Pb2STe (Pmc21); HLE17; calculated band-gap energy 0.67 eV
YHO2 (P21/m); HSEsol; calculated band-gap energy 5.68 eV
SnPbCd2Br4I4 (P-1), +1.5% biaxial strain in the (100) plane; B3LYP; calculated band-gap energy 3.23 eV
InSc2Al4N7 (R3m), +2% biaxial strain in the (0001) plane; evGW0@r²SCAN; calculated band-gap energy 2.83 eV